Within binary-encounter-Bethe (BEB) theory on G0W0 levels//ωB97X-D3(BJ), gaseous CoF(CO) (name: carbonylfluorocobalt) (remark: not checked against measurements) is found to have a σ_ion (total, electron impact, 70 eV) of 7.74 Å², a σ_ion (total, electron impact, 100 eV) of 8.18 Å², a σ_ion (total, electron impact, 200 eV) of 7.54 Å², a σ_ion (total, electron impact, 500 eV) of 5.11 Å² and a σ_ion (total, electron impact, 1000 eV) of 3.31 Å².
gaseous MoHF2 (name: difluorohydridomolybdenum) was studied in binary-encounter-Bethe (BEB) theory on G0W0 levels//ωB97X-D3(BJ) (remark: not checked against measurements), where its σ_ion (total, electron impact, 70 eV) equals 7.68 Å², its σ_ion (total, electron impact, 100 eV) equals 7.85 Å², its σ_ion (total, electron impact, 200 eV) equals 6.77 Å², its σ_ion (total, electron impact, 500 eV) equals 4.28 Å² and its σ_ion (total, electron impact, 1000 eV) equals 2.68 Å².
gaseous Ru(allyl)Br (name: (allyl)bromoruthenium) was studied in binary-encounter-Bethe (BEB) theory on G0W0 levels//ωB97X-D3(BJ) (remark: not checked against measurements), where its σ_ion (total, electron impact, 70 eV) equals 18.9 Å², its σ_ion (total, electron impact, 100 eV) equals 18.2 Å², its σ_ion (total, electron impact, 200 eV) equals 14.2 Å², its σ_ion (total, electron impact, 500 eV) equals 8.25 Å² and its σ_ion (total, electron impact, 1000 eV) equals 4.98 Å².
Within binary-encounter-Bethe (BEB) theory on G0W0 levels//ωB97X-D3(BJ), gaseous IrH(PF3)3 (name: hydridotris(trifluorophosphine)iridium) (remark: not checked against measurements) is found to have a σ_ion (total, electron impact, 70 eV) of 23.5 Å², a σ_ion (total, electron impact, 100 eV) of 24.4 Å², a σ_ion (total, electron impact, 200 eV) of 21.5 Å², a σ_ion (total, electron impact, 500 eV) of 13.8 Å² and a σ_ion (total, electron impact, 1000 eV) of 8.67 Å².
gaseous Re(OH)4 (name: tetrahydroxorhenium) was studied in binary-encounter-Bethe (BEB) theory on G0W0 levels//ωB97X-D3(BJ) (remark: not checked against measurements), where its σ_ion (total, electron impact, 70 eV) equals 13.8 Å², its σ_ion (total, electron impact, 100 eV) equals 13.9 Å², its σ_ion (total, electron impact, 200 eV) equals 11.7 Å², its σ_ion (total, electron impact, 500 eV) equals 7.20 Å² and its σ_ion (total, electron impact, 1000 eV) equals 4.45 Å².
gaseous Te(OEt)2 (name: diethoxotellurium) was studied in binary-encounter-Bethe (BEB) theory on G0W0 levels//ωB97X-D3(BJ) (remark: not checked against measurements), where its σ_ion (total, electron impact, 70 eV) equals 20.5 Å², its σ_ion (total, electron impact, 100 eV) equals 19.9 Å², its σ_ion (total, electron impact, 200 eV) equals 15.8 Å², its σ_ion (total, electron impact, 500 eV) equals 9.24 Å² and its σ_ion (total, electron impact, 1000 eV) equals 5.59 Å².
Within binary-encounter-Bethe (BEB) theory on G0W0 levels//ωB97X-D3(BJ), gaseous HfCpCl3 (name: trichloro(cyclopentadienyl)hafnium) (remark: not checked against measurements) is found to have a σ_ion (total, electron impact, 70 eV) of 25.7 Å², a σ_ion (total, electron impact, 100 eV) of 24.7 Å², a σ_ion (total, electron impact, 200 eV) of 19.2 Å², a σ_ion (total, electron impact, 500 eV) of 11.1 Å² and a σ_ion (total, electron impact, 1000 eV) of 6.70 Å².
Within binary-encounter-Bethe (BEB) theory on G0W0 levels//ωB97X-D3(BJ), gaseous Mo(CO)5(N2) (name: pentacarbonyl(dinitrogen)molybdenum) (remark: not checked against measurements) is found to have a σ_ion (total, electron impact, 70 eV) of 23.5 Å², a σ_ion (total, electron impact, 100 eV) of 23.7 Å², a σ_ion (total, electron impact, 200 eV) of 20.0 Å², a σ_ion (total, electron impact, 500 eV) of 12.3 Å² and a σ_ion (total, electron impact, 1000 eV) of 7.60 Å².
Within binary-encounter-Bethe (BEB) theory on G0W0 levels//ωB97X-D3(BJ), gaseous InO (name: indium monoxide) (remark: not checked against measurements) is found to have a σ_ion (total, electron impact, 70 eV) of 6.08 Å², a σ_ion (total, electron impact, 100 eV) of 6.10 Å², a σ_ion (total, electron impact, 200 eV) of 5.22 Å², a σ_ion (total, electron impact, 500 eV) of 3.32 Å² and a σ_ion (total, electron impact, 1000 eV) of 2.09 Å².
Within binary-encounter-Bethe (BEB) theory on G0W0 levels//ωB97X-D3(BJ), gaseous GaBr3(NCMe) (name: (acetonitrile)tribromogallium) (remark: not checked against measurements) is found to have a σ_ion (total, electron impact, 70 eV) of 22.2 Å², a σ_ion (total, electron impact, 100 eV) of 21.1 Å², a σ_ion (total, electron impact, 200 eV) of 16.4 Å², a σ_ion (total, electron impact, 500 eV) of 9.60 Å² and a σ_ion (total, electron impact, 1000 eV) of 5.86 Å².
Within binary-encounter-Bethe (BEB) theory on G0W0 levels//ωB97X-D3(BJ), gaseous SbH2I (name: dihydridoiodoantimony) (remark: not checked against measurements) is found to have a σ_ion (total, electron impact, 70 eV) of 11.3 Å², a σ_ion (total, electron impact, 100 eV) of 10.2 Å², a σ_ion (total, electron impact, 200 eV) of 7.22 Å², a σ_ion (total, electron impact, 500 eV) of 3.89 Å² and a σ_ion (total, electron impact, 1000 eV) of 2.28 Å².
gaseous Zn(NHMe)2 (name: bis(methylamido)zinc) was studied in binary-encounter-Bethe (BEB) theory on G0W0 levels//ωB97X-D3(BJ) (remark: not checked against measurements), where its σ_ion (total, electron impact, 70 eV) equals 14.3 Å², its σ_ion (total, electron impact, 100 eV) equals 14.3 Å², its σ_ion (total, electron impact, 200 eV) equals 12.0 Å², its σ_ion (total, electron impact, 500 eV) equals 7.50 Å² and its σ_ion (total, electron impact, 1000 eV) equals 4.72 Å².
Within binary-encounter-Bethe (BEB) theory on G0W0 levels//ωB97X-D3(BJ), gaseous AsH2(SiMe3) (name: (trimethylsilyl)arsine) (remark: not checked against measurements) is found to have a σ_ion (total, electron impact, 70 eV) of 18.4 Å², a σ_ion (total, electron impact, 100 eV) of 17.3 Å², a σ_ion (total, electron impact, 200 eV) of 13.1 Å², a σ_ion (total, electron impact, 500 eV) of 7.35 Å² and a σ_ion (total, electron impact, 1000 eV) of 4.38 Å².
gaseous Ga(OAc)2 (name: bis(acetato)gallium) was studied in binary-encounter-Bethe (BEB) theory on G0W0 levels//ωB97X-D3(BJ) (remark: not checked against measurements), where its σ_ion (total, electron impact, 70 eV) equals 18.2 Å², its σ_ion (total, electron impact, 100 eV) equals 18.4 Å², its σ_ion (total, electron impact, 200 eV) equals 15.6 Å², its σ_ion (total, electron impact, 500 eV) equals 9.80 Å² and its σ_ion (total, electron impact, 1000 eV) equals 6.15 Å².
gaseous Mo(CO)3 (name: tricarbonylmolybdenum) was studied in binary-encounter-Bethe (BEB) theory on G0W0 levels//ωB97X-D3(BJ) (remark: not checked against measurements), where its σ_ion (total, electron impact, 70 eV) equals 16.0 Å², its σ_ion (total, electron impact, 100 eV) equals 15.9 Å², its σ_ion (total, electron impact, 200 eV) equals 13.1 Å², its σ_ion (total, electron impact, 500 eV) equals 7.96 Å² and its σ_ion (total, electron impact, 1000 eV) equals 4.90 Å².
Within binary-encounter-Bethe (BEB) theory on G0W0 levels//ωB97X-D3(BJ), gaseous PO(OH)2 (name: dihydroxooxophosphorus) (remark: not checked against measurements) is found to have a σ_ion (total, electron impact, 70 eV) of 8.06 Å², a σ_ion (total, electron impact, 100 eV) of 8.21 Å², a σ_ion (total, electron impact, 200 eV) of 6.97 Å², a σ_ion (total, electron impact, 500 eV) of 4.32 Å² and a σ_ion (total, electron impact, 1000 eV) of 2.67 Å².
gaseous S(OtBu)2 (name: bis(tert-butoxo)sulfur) was studied in binary-encounter-Bethe (BEB) theory on Hartree-Fock orbitals with an ωB97M-V threshold (remark: not checked against measurements), where its σ_ion (total, electron impact, 70 eV) equals 26.5 Å², its σ_ion (total, electron impact, 100 eV) equals 26.1 Å², its σ_ion (total, electron impact, 200 eV) equals 21.1 Å², its σ_ion (total, electron impact, 500 eV) equals 12.5 Å² and its σ_ion (total, electron impact, 1000 eV) equals 7.59 Å².
gaseous AsMe2Ph (name: dimethyl(phenyl)arsine) was studied in binary-encounter-Bethe (BEB) theory on G0W0 levels//ωB97X-D3(BJ) (remark: not checked against measurements), where its σ_ion (total, electron impact, 70 eV) equals 25.0 Å², its σ_ion (total, electron impact, 100 eV) equals 23.9 Å², its σ_ion (total, electron impact, 200 eV) equals 18.5 Å², its σ_ion (total, electron impact, 500 eV) equals 10.6 Å² and its σ_ion (total, electron impact, 1000 eV) equals 6.38 Å².
gaseous MeCp (name: methylcyclopentadienyl radical) was studied in binary-encounter-Bethe (BEB) theory on G0W0 levels//ωB97X-D3(BJ) (remark: not checked against measurements), where its σ_ion (total, electron impact, 70 eV) equals 15.1 Å², its σ_ion (total, electron impact, 100 eV) equals 14.5 Å², its σ_ion (total, electron impact, 200 eV) equals 11.4 Å², its σ_ion (total, electron impact, 500 eV) equals 6.62 Å² and its σ_ion (total, electron impact, 1000 eV) equals 3.99 Å².
gaseous InCl2(NMe2) (name: dichloro(dimethylamido)indium) was studied in binary-encounter-Bethe (BEB) theory on G0W0 levels//ωB97X-D3(BJ) (remark: not checked against measurements), where its σ_ion (total, electron impact, 70 eV) equals 19.1 Å², its σ_ion (total, electron impact, 100 eV) equals 18.6 Å², its σ_ion (total, electron impact, 200 eV) equals 14.8 Å², its σ_ion (total, electron impact, 500 eV) equals 8.82 Å² and its σ_ion (total, electron impact, 1000 eV) equals 5.38 Å².
Within binary-encounter-Bethe (BEB) theory on G0W0 levels//ωB97X-D3(BJ), gaseous SiMe(OMe) (name: methoxo(methyl)silicon) (remark: not checked against measurements) is found to have a σ_ion (total, electron impact, 70 eV) of 11.6 Å², a σ_ion (total, electron impact, 100 eV) of 11.2 Å², a σ_ion (total, electron impact, 200 eV) of 8.75 Å², a σ_ion (total, electron impact, 500 eV) of 5.09 Å² and a σ_ion (total, electron impact, 1000 eV) of 3.07 Å².
gaseous InMe3(PH3) (name: trimethyl(phosphine)indium) was studied in binary-encounter-Bethe (BEB) theory on G0W0 levels//ωB97X-D3(BJ) (remark: not checked against measurements), where its σ_ion (total, electron impact, 70 eV) equals 20.2 Å², its σ_ion (total, electron impact, 100 eV) equals 19.3 Å², its σ_ion (total, electron impact, 200 eV) equals 15.1 Å², its σ_ion (total, electron impact, 500 eV) equals 8.83 Å² and its σ_ion (total, electron impact, 1000 eV) equals 5.36 Å².
Within binary-encounter-Bethe (BEB) theory on G0W0 levels//ωB97X-D3(BJ), gaseous RuI3 (name: ruthenium triiodide) (remark: not checked against measurements) is found to have a σ_ion (total, electron impact, 70 eV) of 22.0 Å², a σ_ion (total, electron impact, 100 eV) of 20.4 Å², a σ_ion (total, electron impact, 200 eV) of 15.1 Å², a σ_ion (total, electron impact, 500 eV) of 8.49 Å² and a σ_ion (total, electron impact, 1000 eV) of 5.05 Å².
gaseous InCp (name: (cyclopentadienyl)indium) was studied in binary-encounter-Bethe (BEB) theory on G0W0 levels//ωB97X-D3(BJ) (remark: not checked against measurements), where its σ_ion (total, electron impact, 70 eV) equals 17.0 Å², its σ_ion (total, electron impact, 100 eV) equals 16.3 Å², its σ_ion (total, electron impact, 200 eV) equals 13.0 Å², its σ_ion (total, electron impact, 500 eV) equals 7.71 Å² and its σ_ion (total, electron impact, 1000 eV) equals 4.71 Å².
Within binary-encounter-Bethe (BEB) theory on G0W0 levels//ωB97X-D3(BJ), gaseous AlMe3(OMe2) (name: (dimethyl ether)trimethylaluminium) (remark: not checked against measurements) is found to have a σ_ion (total, electron impact, 70 eV) of 21.3 Å², a σ_ion (total, electron impact, 100 eV) of 20.5 Å², a σ_ion (total, electron impact, 200 eV) of 16.0 Å², a σ_ion (total, electron impact, 500 eV) of 9.28 Å² and a σ_ion (total, electron impact, 1000 eV) of 5.60 Å².
Within binary-encounter-Bethe (BEB) theory on G0W0 levels//ωB97X-D3(BJ), gaseous SeMe (name: methylselenium) (remark: not checked against measurements) is found to have a σ_ion (total, electron impact, 70 eV) of 7.80 Å², a σ_ion (total, electron impact, 100 eV) of 7.27 Å², a σ_ion (total, electron impact, 200 eV) of 5.43 Å², a σ_ion (total, electron impact, 500 eV) of 3.04 Å² and a σ_ion (total, electron impact, 1000 eV) of 1.81 Å².
gaseous SiCl2(OH) (name: dichloro(hydroxo)silicon) was studied in binary-encounter-Bethe (BEB) theory on G0W0 levels//ωB97X-D3(BJ) (remark: not checked against measurements), where its σ_ion (total, electron impact, 70 eV) equals 11.4 Å², its σ_ion (total, electron impact, 100 eV) equals 11.1 Å², its σ_ion (total, electron impact, 200 eV) equals 8.69 Å², its σ_ion (total, electron impact, 500 eV) equals 5.04 Å² and its σ_ion (total, electron impact, 1000 eV) equals 3.04 Å².
gaseous BBr2I (name: dibromoiodoborane) was studied in binary-encounter-Bethe (BEB) theory on G0W0 levels//ωB97X-D3(BJ) (remark: not checked against measurements), where its σ_ion (total, electron impact, 70 eV) equals 15.4 Å², its σ_ion (total, electron impact, 100 eV) equals 14.2 Å², its σ_ion (total, electron impact, 200 eV) equals 10.5 Å², its σ_ion (total, electron impact, 500 eV) equals 5.80 Å² and its σ_ion (total, electron impact, 1000 eV) equals 3.43 Å².
gaseous FeCpCl(CO)2 (name: dicarbonylchloro(cyclopentadienyl)iron) was studied in binary-encounter-Bethe (BEB) theory on G0W0 levels//ωB97X-D3(BJ) (remark: not checked against measurements), where its σ_ion (total, electron impact, 70 eV) equals 24.0 Å², its σ_ion (total, electron impact, 100 eV) equals 24.2 Å², its σ_ion (total, electron impact, 200 eV) equals 20.3 Å², its σ_ion (total, electron impact, 500 eV) equals 12.5 Å² and its σ_ion (total, electron impact, 1000 eV) equals 7.73 Å².
Within binary-encounter-Bethe (BEB) theory on G0W0 levels//ωB97X-D3(BJ), gaseous ZrCl3(hmds) (name: (bis(trimethylsilyl)amido)trichlorozirconium) (remark: not checked against measurements) is found to have a σ_ion (total, electron impact, 70 eV) of 42.2 Å², a σ_ion (total, electron impact, 100 eV) of 40.4 Å², a σ_ion (total, electron impact, 200 eV) of 31.3 Å², a σ_ion (total, electron impact, 500 eV) of 18.0 Å² and a σ_ion (total, electron impact, 1000 eV) of 10.8 Å².
gaseous AsH2 (name: arsenic dihydride) was studied in binary-encounter-Bethe (BEB) theory on G0W0 levels//ωB97X-D3(BJ) (remark: not checked against measurements), where its σ_ion (total, electron impact, 70 eV) equals 5.07 Å², its σ_ion (total, electron impact, 100 eV) equals 4.62 Å², its σ_ion (total, electron impact, 200 eV) equals 3.33 Å², its σ_ion (total, electron impact, 500 eV) equals 1.81 Å² and its σ_ion (total, electron impact, 1000 eV) equals 1.07 Å².
Within binary-encounter-Bethe (BEB) theory on G0W0 levels//ωB97X-D3(BJ), gaseous Rh(OAc) (name: (acetato)rhodium) (remark: not checked against measurements) is found to have a σ_ion (total, electron impact, 70 eV) of 15.4 Å², a σ_ion (total, electron impact, 100 eV) of 15.3 Å², a σ_ion (total, electron impact, 200 eV) of 12.7 Å², a σ_ion (total, electron impact, 500 eV) of 7.73 Å² and a σ_ion (total, electron impact, 1000 eV) of 4.76 Å².